DFT results

compound	symmetry	theory	remark	result
Pd4BaSi4	I4/m, tetragonal	r2SCAN meta-GGA	-	C11 169 GPa; C12 99.0 GPa; C13 60.8 GPa; C33 264 GPa; C44 26.0 GPa; C66 55.2 GPa
La4SbAs3	Pmmm, orthorhombic	r²SCAN+rVV10	-	C44 29.0 GPa; C55 68.3 GPa; C66 29.1 GPa
Ga2Pt6B	Fm-3m, cubic	r2SCAN meta-GGA	elastically unstable	C11 270 GPa; C12 195 GPa; C44 -32.3 GPa
Ir3Rh2La	P6/mmm, hexagonal	r2SCAN meta-GGA	-	C11 319 GPa; C12 169 GPa; C13 151 GPa; C33 420 GPa; C44 92.0 GPa